crystal & symmetry & theory & shear modulus (Hill average) [GPa] & Young's modulus (Hill average) [GPa] & elastic constant C11 [GPa] & elastic constant C12 [GPa] & elastic constant C13 [GPa] & elastic constant C33 [GPa] \\
\hline
CFO$_{3}$Tl$_{3}$ & P6$_{3}$/m & SevenNet-0 (machine-learned potential) & 6.75 & 17.93 & 37.51 & 12.78 & 8.85 & 25.07 \\